Simulation summary

At the DFT-r2SCAN level, SnPt$_{2}$Y [P6$_{3}$/mmc] shows a theoretical band gap with spin-orbit coupling of 0.00 eV.
According to DFT-r2SCAN, Ti$_{2}$SrBaO$_{6}$(110) [I4mm] (Ti$_{2}$O$_{4}$-terminated, with BaSrO$_{2}$ beneath, from the bulk band edges) has an electron affinity of 4.36 eV.
According to DFT-r2SCAN, Co in dilute solid solution in Fe$_{2}$Si [P-3m1] (remark: it replaces Fe) has a heat of solution at saturation of 0.10 eV, a change of volume of 0.4 Å³ per solute atom and a solute moment of 0.9 μB.
According to DFT-HSE06, Ta interstitial migration in rhombohedral AlLaO$_{3}$ (q=+2, unpaired electrons: 1) has a migration barrier (in all three dimensions) of 1.44 eV.
According to DFT-r2SCAN, the (201) surface of Zr2Co2In [P4/mbm] (ending in Co over Zr) has a work function of 4.00 eV.
According to DFT-r2SCAN, the (100) surface of Gd4Al4O11 [Pm] (ending in 2 O over Gd2Al2, from the bulk band edges) has an ionization energy of 3.67 eV.
At the DFT-HSE06 level, NiC$_{6}$N$_{2}$H$_{4}$Br$_{2}$(010) [Pmc2$_{1}$] (terminated by H (out of HBr), with C (out of 3 C), H, H, 2 C (out of 3 C), Br (out of HBr) and CN beneath, from the bulk band edges) shows an electron affinity of 2.39 eV.
According to DFT-r2SCAN, B migration by the interstitial mechanism in Si2N2O [Cmc21] (orthorhombic, charge +3) has a migration barrier (along [0 0 1]) of 1.48 eV, a upper bound on the migration barrier (within the (1 0 0) plane) of 1.91 eV and a upper bound on the migration barrier (in all three dimensions) of 2.34 eV.
At the r2SCAN with HSE06 band edges level, the Cu interstitial (Cu$_{\mathrm{i}}$) in rhombohedral GaF$_{3}$ (remark: further charges may be stable) shows an emission width at 300 K (electron capture at charge +2) of 0.81 eV.
According to r2SCAN+rVV10, UAgRbS$_{3}$(001) [Cmcm] (RbAgS-terminated, with S beneath, from the bulk band edges) has an ionization energy of 3.70 eV.
At the DFT-r2SCAN level, LaSi$_{3}$N$_{5}$(100) [P2$_{1}$2$_{1}$2$_{1}$] (terminated by La (out of La$_{2}$Si$_{6}$), with N (out of 3 N), N, 2 N (out of 3 N), N, LaSi$_{6}$ (out of La$_{2}$Si$_{6}$) and N beneath, from the bulk band edges) shows an ionization energy of 4.48 eV.
According to r2SCAN+rVV10, BaGeSiS$_{4}$(001) [P2$_{1}$/m] (terminated by 2 S, with BaGeSi beneath) has a surface energy of 0.30 J/m2.